At the r²SCAN level, La3CoCu2 [Pnma] shows an electric field gradient V<sub>zz</sub> at Co of 3.65 ×10²¹ V/m², a (V<sub>xx</sub> − V<sub>yy</sub>)/V<sub>zz</sub> at the Co site of 0.67, an abs(C<sub>Q</sub>) for Co of 37.0 MHz and a highest NQR transition frequency for Co of 7.56 MHz.
According to r²SCAN, tetragonal CoGa<sub>3</sub> [No. 136] has an electric field gradient V<sub>zz</sub> at Co of 1.91 ×10²¹ V/m², a (V<sub>xx</sub> − V<sub>yy</sub>)/V<sub>zz</sub> at the Co site of 0.16, an abs(C<sub>Q</sub>) for Co of 19.4 MHz and a highest NQR transition frequency for Co of 4.15 MHz.
At the r2SCAN+rVV10 level, C13H12ClNO [P-1] shows an electric field gradient V<sub>zz</sub> at O of 14.8 ×10²¹ V/m², a (V<sub>xx</sub> − V<sub>yy</sub>)/V<sub>zz</sub> at the O site of 0.87, an abs(C<sub>Q</sub>) for O of 9.18 MHz, a highest NQR transition frequency for O of 2.48 MHz, an electric field gradient V<sub>zz</sub> at N of -8.41 ×10²¹ V/m² and a (V<sub>xx</sub> − V<sub>yy</sub>)/V<sub>zz</sub> at the N site of 0.29.
At the r²SCAN level, NpCr2Si2C [P4/mmm] shows an electric field gradient V<sub>zz</sub> at C of 2.16 ×10²¹ V/m² and a (V<sub>xx</sub> − V<sub>yy</sub>)/V<sub>zz</sub> at the C site of 0.00.